compound, symmetry, theory, net spin moment [μB per atom]
Th2Si, I4/mcm, r²SCAN, 0.00